| Crystal | Space group | Theory | Result |
|---|---|---|---|
| Ba2MnNbO6 | I4/mmm | GGA-PBE | volume per atom 13.8 Å3/atom |
| LiFe2OF5 | C2 | PBE+U | highest magnetic moment on any atom 3.77 Bohr magnetons; J_s 0.00 T; E(lowest non-FM order) − E(FM) -224 meV per magnetic atom |